indium gallium aluminum antimonide (InGaAl3Sb5) in #160, (0001) biaxial strain, ε = -3% / r2SCAN / E(ε) − E(0) 21.16 meV per atom / half-trace of the in-plane stress tensor (compression negative) -3.855 GPa
silver manganese vanadium sulfide (Ag3Mn3VS8) in #166, (0001) biaxial strain, ε = +0.75% / HISS / DOS within ~0.4 eV of E_F 0.126 states/eV per atom / electron spin polarization in an energy window around E_F 99.88 % / maximum local spin moment 4.261 μ_B / E(ε) − E(0) 0.625 meV per atom / half-trace of the in-plane stress tensor (compression negative) 0.682 GPa
RuPtRhAl in F-43m / rVV10 / mean Fermi velocity ⟨v_F⟩ 1.899 10⁵ m/s
Zr2FeAl3 in R-3m, spins up-up-down-down / PBEsol / DOS within ~0.4 eV of E_F 0.979 states/eV per atom / maximum local spin moment 1.570 μ_B / ΔE vs. the FM-start solution 18.33 meV per Fe atom
K2CdSnI6 in R3, -2% biaxial strain in the (0001) plane / r2SCANh / calculated E_g (direct) 2.454 eV
nickel selenide (NiSe2) in #12, (001) biaxial strain, ε = +2.4% / HSE12 / DOS within ~0.2 eV of E_F 0.349 states/eV per atom
Mn-Fe-Al compound MnFe4Al3 in #123, uniaxial [001] strain of +2%, laterally clamped / LDA (remark: doubtful: the cells may be in different spin or electronic states, so their differences needn't come from the stated change) / DOS within ~0.2 eV of E_F 1.073 states/eV per atom / electron spin polarization in an energy window around E_F 3.98 % / maximum local spin moment 1.498 μ_B / E_MCA (positive: easy axis, negative: easy plane) 0.021 meV per atom / magnetocrystalline anisotropy energy density (positive for an easy axis) 0.302 MJ/m³ / orbital magnetic moment of the most magnetic element 0.020 μ_B
Ti3VAl2N2 in P3m1 / TASK / DOS within ~0.4 eV of E_F 0.458 states/eV per atom
COS in #160, pressure: 3 GPa / HSE06+D3 / calculated band gap 5.63 eV
CaRhO6Br in #149 / r2SCAN / hole eff. mass (directional harmonic avg.) 1.708 mₑ / polycrystalline shear modulus in the Voigt-Reuss-Hill approximation 58.54 GPa / modulus of elasticity (Hill average) 149.7 GPa / elastic stiffness c11 261.0 GPa / elastic stiffness c12 116.0 GPa
Sc3SbIn2F14 in Imm2 / PET-MAD-S 1.6 (machine-learned potential) (remark: without LO-TO splitting) / highest-frequency Γ mode without LO–TO splitting 565 cm^-1
KBaP in F-43m, -2.4% biaxial strain in the (110) plane / PBEsol / E(ε) − E(0) 6.346 meV per atom / half-trace of the in-plane stress tensor (compression negative) -1.125 GPa